According to r2SCAN+rVV10, Ti2PS10 [P2_12_12] has a mean Bader basin volume (Ti) of 8.8 Å³, a mean Bader basin volume (P) of 10.0 Å³ and a mean Bader basin volume (S) of 26.1 Å³.
At the r2SCAN level, CuNiMg2Ge2 [Ibam] shows a mean Bader basin volume (Mg) of 6.3 Å³, a mean Bader basin volume (Ni) of 14.5 Å³, a mean Bader basin volume (Cu) of 14.8 Å³ and a mean Bader basin volume (Ge) of 26.9 Å³.